DFT results

## clean (1-102)-oriented α-Al2O3 surface, surface O atom (bonded to 4 Al; 0.9 Å below the surface's top heavy atom; one of 10 alike)
PBEsol ΔSCF on r2SCAN+rVV10 geometries results
core-level O 1s binding energy (from the vacuum level, calibrated to one measured line): 536.48 eV
core-level O 1s binding-energy shift (relative to the substrate's own line): 0.35 eV

## TaCp adsorbed on Al-terminated Al3Ta(110)
rev-vdW-DF2 results
remark: this method missed its lab check
formation energy (against Ta(s), CH4(g) and H2(g)): 5.01 eV

## bare wurtzite ZnO(10-10), reaction ZnCl2* + CH3CN(g) → ZnCl2(CH3CN)* at a top Zn atom (originally bonded to 3 O), 1.34 nm² cell
rev-vdW-DF2//r2SCAN+rVV10 results
remark: not checked against measurements; a state may be metastable
reaction energy of the ligand's uptake: -0.77 eV

## reaction CH2C* → CH2* + C* on Ni/Si-terminated NiSi(010) (axes b < a < c)
r2SCAN+rVV10//rev-vdW-DF2 results
remark: not checked against measurements
reaction energy (each species adsorbed separately): 0.14 eV

## the reaction Nb(CH3)3Cl* → Nb(CH3)3* + Cl* on Si-terminated NbSi2(10-12)
rev-vdW-DF2 results
remark: this method puts whole depositions too far uphill; the surface itself rearranges
reaction energy (each species adsorbed separately): -0.47 eV

## bare W(110) surface, ordered monolayer of the amine C8H19N (R-NH2 → RNH2*, R = octyl), surface density 4.72 molecules per nm², 1 in each cell
optB88-vdW on rev-vdW-DF2 geometries results
remark: not checked against measurements
reaction energy per molecule (from the uncoated surface and the gas, negative if favourable): -1.95 eV

## a-C:H with a hydrogen content of 36 at.% (simulation cell C96H54), one Ar atom, lowest-energy interstitial site of one cell, centre 2.4 Å from the nearest pristine host atom, shortest contact with the host Ar···H 2.55 Å
r2SCAN on r2SCAN+rVV10 geometries results
remark: not checked against measurements; the glass is a bond-switching model
solution energy (from the free gas, negative if bound): 0.21 eV

## an O vacancy near the interface of amorphous Al2O3 on β-Ga2O3(-201), 3.4 Å into the amorphous Al2O3 from interface 2, at a site bonded to 3 Al
TASK results
remark: one site in one model; a nearby site is lower; a lower state of another sort isn't counted; a lower structure may be missing; the same calculation in HSE06 missed its lab check
effective correlation energy U (charge +1): -1.10 eV

## a single Ni adatom on bare tetragonal W2N(001), of the β-Mo2N type, unreacted with the surface
PBEsol results
remark: the same calculation in r2SCAN+rVV10 missed its lab check; rests on an intact structure that is metastable against reacting with the surface; the surface is metastable, as it has a lower form
binding energy against the free atom (positive if bound): 5.24 eV

## WF6 on aminated monoclinic HfO2(001) bearing 3.8 nm⁻² bridging NH2 and 3.8 nm⁻² bridging OH, molecular adsorption, coverage 0.95 nm⁻²
r2SCAN+rVV10 results
remark: the surface is metastable, as it has a lower form; at best metastable, as a reacted form is lower in r2SCAN+rVV10
net Bader charge on the adsorbate: -0.44 e
vacuum level shift on adsorption: 1.23 eV

## diamond cubic Si (#227), gallium-vacancy complex (Vac_{Si}–Ga_{Si}), at the global minimum of its migration energy profile
HSE06 results
remark: the same calculation in r2SCAN missed its lab check
relaxation volume (charge -1, Fermi level at the valence band top): -8.3 Å³
relaxation volume (charge -1, Fermi level at the conduction band bottom): -5.4 Å³

## monoclinic (P21/c) ZrO2 with La on 6.25% of the cation sites and compensating vacancies on 1.56% of the O sites, clamped to the polar phase's (001) plane at -3% biaxial strain, in its own lowest orientation, one quasi-random Zr30La2O63 cell
r2SCAN results
remark: not checked against measurements
shortest edge of the pseudocubic cell: 4.946 Å
middle edge of the pseudocubic cell: 5.157 Å
longest edge of the pseudocubic cell: 5.449 Å

## NiAl (Pm-3m), Ni on Al's site paired with one Al vacancy
RPBE results
remark: not checked against measurements; its lowest form is Ni vacancy plus 2 × Ni on Al's site
binding energy (positive if they attract) (Ni vacancy and 2 × Ni on Al's site): 0.23 eV

## low-density amorphous InGaZnO4 (5.53 g/cm³), O atom (bonded to 1 In and 2 Ga; 3.73 Å from the defect) at interstitial H (charge -1; as a hydroxyl; nearest metals Zn at 2.5 Å, Zn at 2.5 Å, In at 2.6 Å, Ga at 2.7 Å and Ga at 2.9 Å)
r2SCAN results
remark: such values missed their lab check; a learned potential made the glass; metals trap two of the electrons, and in HSE06 such forms are almost never as stable as charge +1
quadrupole coupling C_Q of ¹⁷O: 4.83 MHz
field-gradient asymmetry η: 0.51

## N_O in amorphous In-Ga-Zn-O (In:Ga:Zn = 4:1:1), 3-fold O site, pre-defect bonds to In of 2.11/2.11/2.11 Å
r2SCAN results
remark: a learned potential made the glass; not checked against measurements, and a related check on crystals missed; a single hole may be bound too weakly; one site in one model; may include the glass's own relaxation
transition level below conduction band (+1/0): 1.21 eV
transition level below conduction band (0/-1): 0.50 eV
transition level above valence band (+1/0): 0.01 eV
transition level above valence band (0/-1): 0.72 eV

## cyclo[C(CH(CH3)2)CH2CH2C(CH3)CHCH]* → cyclo[C(CH(CH3)2)CHCH2C(CH3)CHCH]* + H* on Ru(10-11)
RPBE//rev-vdW-DF2 results
remark: not checked against measurements
reaction energy (each species adsorbed separately): -0.57 eV

## an O vacancy near the interface of SiO2 on the polar faces of GaN, 3.0 Å into the amorphous SiO2 from interface 1, the Ga face, (0001), of GaN against SiO2, total charge 0, reaction: Si-Si + H2 → Si-H + H-Si
r2SCAN+rVV10 + transition-state theory with a kT/h prefactor results
remark: one path at one site in one model; may include a change elsewhere in the stack; not checked against measurements
log10 of the zero-point-corrected forward rate per second (at 125 °C): -19.5
log10 of the zero-point-corrected forward rate per second (at 400 °C): -6.0
log10 of the zero-point-corrected reverse rate per second (at 125 °C): -18.7
log10 of the zero-point-corrected reverse rate per second (at 400 °C): -5.6

## RuCpEt(CO)2 adsorbed on bare Co(0001), molecular adsorption, coverage 0.68 nm⁻²
r2SCAN+rVV10 results
remark: this method missed its lab check; the program warned about an electronic state
adsorption energy (negative if bound): -2.31 eV

## Ni3Si (Pm-3m), superlattice extrinsic stacking fault on (111), with a shift of 1/3[-1-12] on each of two neighbouring planes
r2SCAN results
remark: rough
expansion normal to the fault: 0.00 Å

## neutral Mg atom interacting with a neutral Tc atom in vacuum, ΔE = E_pair − ΣE_atom, lowest electronic state identified
scalar-relativistic r2SCAN results
remark: not checked against measurements
interaction energy (0.2 Å apart): 9576.2 eV
interaction energy (0.25 Å apart): 5885.0 eV
interaction energy (0.3 Å apart): 3834.7 eV
interaction energy (0.35 Å apart): 2638.6 eV
interaction energy (0.4 Å apart): 1896.3 eV
interaction energy (0.45 Å apart): 1389.8 eV

## isolated TiO2(101) slab of 3 cation layers cleaved from bulk anatase (I41/amd), uncovered surfaces
HSE06 on r2SCAN+rVV10 geometries results
remark: not checked against measurements; the k-mesh can miss a band edge
ionisation energy (mean of both faces): 8.54 eV
electron affinity (mean of both faces): 4.48 eV
theoretical band gap (counting any surface states): 4.06 eV

## unimolecular decomposition of MnH⁻ to Mn and H⁻ in vacuum
ωB97M-V//ωB97X-D3(BJ) results
remark: not checked against measurements
dissociation energy at 0 K: 1.61 eV

## thermally driven Mo ALD on the Mo(321) substrate with allyldicarbonyl(cyclopentadienyl)molybdenum dosed first, O3 second and H2 third, doses: 10 Pa for 2 s then 100 Pa for 10 s then 100 Pa for 10 s, with 5 s purges
a mean-field microkinetic model on r2SCAN+rVV10//rev-vdW-DF2 (worse than guessing on published processes) results
remark: this model missed its lab check; every site acts as a step edge in the model; the precursor already loosens a ligand as it lands; the model has no sink for the precursor's carbon, so any that stays limits growth; saturation is unsure, as dense layers rebuild the surface; self-limited growth
net Mo growth per cycle (400 °C): 2.2 atoms/nm²

## gas-phase HCl activation by Co(CO)3 through oxidative addition to yield CoHCl(CO)3
PBE0-D3(BJ)//ωB97X-D3(BJ) results
remark: the same calculation in ωB97M-V missed its lab check on transition metals' reaction enthalpies; the path may end in a higher isomer of the product
reaction enthalpy at 298 K: -53.2 kJ/mol

## antiparallel bilayer of GaSe-type AlTe on InSe sliding from AbbA BaaB to AbbA CbbC stacking, atomic planes listed from the bottom, A/B/C for anions, layers strained to share one in-plane unit cell
rev-vdW-DF2 results
remark: not checked against measurements; sensitive to the choice of valence shells
interlayer binding energy (in AbbA CbbC stacking): 16.28 meV/Å²
sliding barrier (out of AbbA CbbC stacking): 22.10 meV per unit cell
sliding barrier per area (out of AbbA CbbC stacking): 1.547 meV/Å²
sliding barrier (out of AbbA BaaB stacking): 15.85 meV per unit cell
peak interlayer shear stress (out of AbbA CbbC stacking): 333 MPa

## neutral S atom interacting with a neutral Sc atom in vacuum, lowest state identified, atoms colliding head-on, vs. initial relative kinetic energy
scalar-relativistic MP2 results
remark: not checked against measurements
distance of closest approach (at 3000 eV): 0.295 Å

## lone Zr atom on a substrate-free pristine 1T-HfS2 single layer, at the first-order saddle point of the penetration path
r2SCAN+rVV10 results
remark: the spin state depends on the k-mesh
Hirshfeld moment of Zr: 0.21 μB
net spin moment: 2 μB

## otherwise H-covered Si(001)-2×1, with one Sb atom just under the site, reaction SiH2Cl2(g) → SiH2Cl* + Cl* (dissociative adsorption) at the two atoms of one dimer (bare Si and bare Si), 2.36 nm² cell
RPBE//r2SCAN+rVV10 results
remark: not checked against measurements
adsorption energy before reaction (negative if bound): 0.25 eV
reaction energy (from the separated reactants to the product): -0.76 eV

## gaseous CH2I2, name: diiodomethane
PBE0-D3(BJ)//ωB97X-D3(BJ) results
remark: not checked against measurements; not a one-electron transition, so may not be a spectrum's first strong band
anion vertical detachment energy (the anion is in loosely held pieces): 3.22 eV

## amorphous In-Zn-O with In:Zn = 2:1, metal atom (of those within 4 Å) whose 1s level changes most at interstitial H (charge +1)
LAK ΔSCF on r2SCAN geometries results
remark: not checked against measurements; a learned potential made the glass; some sites include a lasting rearrangement of the glass
scatter (1σ) of the core-level In 3d binding-energy shift (over 4 sites where that is In): 0.16 eV
scatter (1σ) of the core-level Zn 2p binding-energy shift (over 4 sites where that is Zn): 0.23 eV

## HfO2/SiO2 on Si(001) (model 2), O atom (bonded to 2 Si at 1.64 to 1.65 Å with an angle of 152°; 1.6 Å from the defect's centre; 0.1 Å into the Si from the Si/SiO2 interface at the channel's lower face) at a Si dangling bond (backed by two Si and one O) (charge 0; spin moment 1 μB; 0.6 Å into the Si from the Si/SiO2 interface at the channel's lower face) in a stack
r2SCAN ΔSCF on HSE06 geometries results
remark: atoms' shifts narrowly missed their lab check; one small model of the interface; the mean of any spin-split line
core-level O 1s binding-energy shift (relative to the same atom without the defect): -0.08 eV

## first TS in the Si-O bond-breaking reaction of HF2⁻(aq) with the SiO2 model cluster Si(OH)F2-OSi(OH)3, 3 further explicit waters, etchant at 1 mol/L, associative path; at this point: Si-F forms and H transfer
ωB97M-V/SMD//B3LYP-D4 results
Si-O Wiberg bond order (bond to the leaving group): 0.75
intrinsic atomic orbital charge on the central Si: 2.03 e
intrinsic atomic orbital charge on the leaving O: -1.02 e
Si-F Wiberg bond order (forming bond): 0.20